trigonal Lu₂SnCl₂ (P-3m1, trigonal) by LDA → density of electronic states g(E) within roughly 0.2 eV on either side of the Fermi level 0.277 states/eV per atom